With HSE06 hybrid DFT, we obtain for a complex of magnesium replacing indium and an indium vacancy in c-indium oxide (on the In site with 6 O neighbours at a mean 2.18 Å and the In site with 6 O neighbours at a mean 2.19 Å, net spin 2 μB at charge 0 and 1 μB at charge -1) (remark: the host also self-traps holes; such energies were too low in their lab check) a vertical emission energy if radiative (hole capture at charge -1) of 0.30 eV.
With HSE06 hybrid DFT, we obtain for a complex of titanium replacing silicon and a hydrogen interstitial defect in 4H-silicon carbide (on the quasi-cubic site of Si, net spin 0 μB at charge +1 and 1 μB at charge 0) (remark: one charge is never the lowest (negative U); such energies were too low in their lab check) a vertical emission energy if radiative (electron capture at charge +1) of 0.41 eV, a vertical photoionization energy (electron release from charge 0) of 1.71 eV, a vertical emission energy if radiative (hole capture at charge 0) of 1.43 eV and a vertical photoionization energy (hole release from charge +1) of 2.73 eV.
With HISS, we obtain for a carbon interstitial defect in monoclinic zirconia [No. 14] (net spin 1 μB at charge -3 and 0 μB at charge -4, in a metastable form at charge -4) (remark: one charge is never the lowest (negative U); the same atoms are lower as another defect; the host also self-traps holes; such values missed their lab check) a vertical emission energy if radiative (hole capture at charge -4) of 3.40 eV.
With HISS, we obtain for Y on Zr's site next to a vacancy of O in HfZrO4 [Pc] (on the O site with 1 Hf + 2 Zr neighbours at a mean 2.11 Å, net spin 0 μB at charge +1 and 1 μB at charge 0) (remark: such values missed their lab check) a vertical emission energy if radiative (electron capture at charge +1) of 0.70 eV and a vertical photoionization energy (electron release from charge 0) of 3.23 eV.
With DD-r²SCAN, we obtain for a complex of gallium on a lattice site and zinc on a lattice site in diamond cubic silicon [No. 227] (net spin 1 μB at charge 0 and 0 μB at charge -1) (remark: depends on the cell's size; such values missed their lab check) a vertical emission energy if radiative (electron capture at charge 0) of 0.86 eV, a vertical photoionization energy (electron release from charge -1) of 0.96 eV, a vertical emission energy if radiative (hole capture at charge -1) of 0.19 eV and a vertical photoionization energy (hole release from charge 0) of 0.29 eV.
With HSE06 hybrid DFT, we obtain for a complex of fluorine replacing oxygen and a gallium vacancy in beta-gallium oxide [No. 12] (on the Ga site with 4 O neighbours at a mean 1.84 Å and the O site with 3 Ga neighbours at a mean 1.91 Å, net spin 3 μB at charge +1 and 2 μB at charge 0, in a metastable form at charge +1) (remark: such energies were too low in their lab check) a vertical emission energy if radiative (electron capture at charge +1) of 2.31 eV.
With HISS, we obtain for a complex of carbon replacing oxygen and an oxygen vacancy in alpha-alumina (net spin 1 μB at charge +1 and 0 μB at charge 0, in a metastable form at charge +1) (remark: such values missed their lab check) a vertical emission energy if radiative (electron capture at charge +1) of 3.38 eV, a vertical photoionization energy (electron release from charge 0) of 6.07 eV, a vertical emission energy if radiative (hole capture at charge 0) of 3.38 eV and a vertical photoionization energy (hole release from charge +1) of 6.06 eV.
With DD-r²SCAN, we obtain for a complex of titanium replacing hafnium and a nitrogen interstitial defect in monoclinic hafnium oxide [No. 14] (net spin 1 μB at charge -2 and 0 μB at charge -3, in a metastable form at charge -2) (remark: one charge is never the lowest (negative U); the same atoms are lower as another defect; the host also self-traps holes; such values missed their lab check) a vertical emission energy if radiative (hole capture at charge -3) of 1.47 eV and a vertical photoionization energy (hole release from charge -2) of 5.04 eV.